Computed values

formula  space group  case  functional  length of the shortest B–N bond at the defect center [Å]
wurtzite GaN  P63mc  B on Ga's site next to Mg on Ga's site, charge -1, C1 symmetry  RPBE at r2SCAN's lattice  1.594